crystal; symmetry; functional; result; experimental value
TlZn2F5; Cmcm; r2SCAN meta-GGA; "effective mass of electrons along the crystallographic b axis 0.79 m_0; effective electron mass in the c direction 0.82 m_0; effective electron mass in the a direction 0.85 m_0"; -
Li₃P₇ (lithium phosphide); P2₁2₁2₁; r2SCAN meta-GGA; "effective mass of electrons along the crystallographic b axis 1.3 m_0; effective electron mass in the a direction 1.5 m_0; effective electron mass in the c direction 1.9 m_0"; -
ferroelectric CsH₂PO₄; -; r2SCAN meta-GGA; "conduction-band effective mass at 7° from [101̄] 0.46 m_0; effective mass of electrons along the crystallographic b axis 0.49 m_0; conduction-band effective mass at 21° from [101] 0.50 m_0"; -
SrNH; Pnma; r2SCAN meta-GGA; "effective electron mass in the c direction 0.54 m_0; effective mass of electrons along the crystallographic b axis 0.70 m_0; effective electron mass in the a direction 0.74 m_0"; -
Y₂O₂(CO₃); Ama2; r2SCAN meta-GGA; "effective mass of electrons along the crystallographic b axis 0.87 m_0; effective electron mass in the c direction 0.89 m_0; effective electron mass in the a direction 2.6 m_0"; -
NaBaCe2(CO3)4F; P63/mmc; r²SCAN+U; in-plane (ab) electron effective mass 37 m_0; -
Cs₄CaBr₆ (cesium calcium bromide); R3̄c; r²SCAN+rVV10; "in-plane (ab) electron effective mass 0.42 m_0; effective electron mass in the c direction 0.39 m_0"; -
BaSnO3; C2/c; r2SCAN meta-GGA; "electron effective mass perpendicular to the ab plane 0.37 m_0; effective mass of electrons along the crystallographic b axis 0.48 m_0; effective electron mass in the a direction 0.51 m_0"; BaSnO3 (cubic perovskite, Pm-3m): electron mass 0.19 m_e (film, 1.6e+19 carriers per cm³, n-type doped)